Simulation summary

With r²SCAN+rVV10, we obtain for H adsorbed on clean Rh(100), coverage 7.0 nm⁻² (1.15 nm² supercell) (remark: from a provisional projection; its electronic state is in doubt) a mean ICOHP in the starting surface of the rhodium–rhodium back bonds that remain intact, surface Rh subsequently bonded to 2 added H of -1.33 eV and a final-state average ICOHP of the unbroken back bonds to Rh of surface Rh atoms having 2 added H neighbours of -1.18 eV.